DFT results

| Crystal | Space group | Case | Functional | Remark | Static relative permittivity |
|---|---|---|---|---|---|
| InGaSTe | Pm, No. 6 | -2% biaxial strain in the (001) plane | GGA-PBEsol | doubtful | 24 |